Calculated properties

Task: estimate the rev-vdW-DF2 result for the band of the C-C stretch of CH bonded to two C and Hf (mixed with the bend of CH bonded to two C and Hf; C-C stretch of CH3 bonded to C; the higher in wavenumber of 2 such; one mode per cell) at the reacting site after the step O-H* + Hf(MeCp)2Me(OMe) → O-Hf(MeCp)Me(OMe)* + MeCpH on low-cristobalite SiO₂(101) (single-silanol coverage: 4.9 nm⁻²) (1.6 nm² surface cell) (remark: not checked against measurements; the product may have lower forms).
Answer: per-cell infrared absorption intensity for light polarized normal to the surface 2.3 km/mol

Q: What does r2SCAN meta-GGA give for an In atom (bonded to 6 O; 3.83 Å from the defect) (the higher in shift of 2 such) at an O vacancy holding one H (charge +1; as H on metal; the missing O was bonded to 2 In and 1 Zn; nearest metals Zn at 1.9 Å, In at 2.2 Å, In at 2.6 Å, Zn at 2.7 Å and In at 3.3 Å) in amorphous In-Zn oxide (In:Zn = 5:1) (remark: not checked against measurements; a learned potential made the glass; includes a lasting rearrangement of the glass; without the cell's charged background, about 0.2 eV higher per unit of positive charge; with the core hole its sign may differ)?
A: The initial-state In 1s binding energy relative to the average for indium in the defect-free film is 0.00 eV and the In 1s binding energy shift in the initial-state approximation, relative to the same atom without the defect is 0.18 eV.